Simulation summary

We ran r2SCAN+rVV10 on a HfSSe monolayer on a GaSe monolayer in AbbA CbA stacking, with HfSSe ordered S-Hf-Se from the bottom (registry given bottom first, anions in caps, strained to a shared lattice constant a) (remark: not checked against measurements) and found that its relative energy ΔE referenced to AbbA BaC stacking is -9.16 meV per unit cell, its vertical distance between the nearest atomic planes of adjacent layers is 3.155 Å, its electrostatic potential difference (vacuum above minus vacuum below) is -71.3 mV, its interlayer shear mode frequency in the rigid-layer approximation is 13.9 cm⁻¹, its interlayer breathing mode of rigid layers is 26.3 cm⁻¹ and its bottom-to-top interlayer electron transfer Δn is 0.08 ×10¹² cm⁻².